crystal	symmetry	functional	bulk modulus [GPa]
cubic MgZrIrTl	#216	PET-OMat-S (machine-learned potential)	125
tetragonal K2SCl4I2	#87	GGA-PBEsol	12
CaAuAgIn	F-43m	GGA-PBEsol	72
orthorhombic CaRhZn	#74	PET-OMAD-S (machine-learned potential)	93